Within HSE06 on r²SCAN geometries, an O atom (neighbours Ga at 1.80 Å (which has 4 O), In at 2.09 Å (5 O), In at 2.23 Å (6 O); 2.73 Å from the defect) at an O vacancy holding two H (charge 0; as two H on metals; the missing O was bonded to 2 In and 1 Zn; nearest metals In at 2.0 Å, Zn at 2.1 Å, In at 2.1 Å, Zn at 3.6 Å and Zn at 3.6 Å) in a-InGaZnO4 (low density, 5.53 g/cc) (remark: such values missed their lab check; a learned potential made the glass) is found to have a quadrupole coupling C_Q of ¹⁷O of 4.28 MHz and a field-gradient asymmetry η of 0.67.